Task: estimate the PBEsol on HSE06 geometries result for Ca on Hf's site next to S on O's site in monoclinic HfO2 (P21/c) (charge -1, spin 1/2, on the O site with 3 Hf at a mean 2.08 Å, about C1 symmetry, nucleus: O with 3 Hf at 2.05 to 2.25 Å and 1 S at 2.35 Å, 2.35 Å from the atom with the most spin) (remark: this charge is never the stable one).
Answer: ¹⁷O hyperfine coupling (A<sub>xx</sub> + A<sub>yy</sub> + A<sub>zz</sub>)/3 -38.4 MHz, ¹⁷O anisotropic HFCC A<sub>aniso</sub> (A∥ = A<sub>iso</sub> + 2A_aniso) -40.7 MHz, ¹⁷O nuclear quadrupole coupling e²Qq/h -2.67 MHz and atomic spin population (Voronoi partitioning) 0.256 electrons